Computed values

At the rev-vdW-DF2 level, the band of the O-H stretch of hydrogen-bonded OH bonded to Si (one mode per cell) at the reacting site after the step O-H* + RuCp2 → O-Ru(C5H5)* + CpH on α-cristobalite SiO$_2$(101) surface with 4.9 single silanol groups per nm² (1.6 nm² supercell) (remark: the product may have lower forms) shows a mean length of the bonds involved in the stretch of 0.990 Å.